We ran DFT-PBEsol on Ba$_{2}$ZnTeO$_{6}$ (Fm-3m) (ε$_{biax}$ = -2% in the (001) plane) and found that its strain energy is 6.104 meV per atom and its average in-plane normal stress (+ tensile, − compressive) is -3.763 GPa.
We ran Stillinger-Weber (force field) on CdZn4SSe4 (R3m) (+1.5% uniaxial strain along [0001], other dimensions held) and found that its strain energy is 1.850 meV per atom and its axial stress under uniaxial loading (tensile positive) is 1.733 GPa.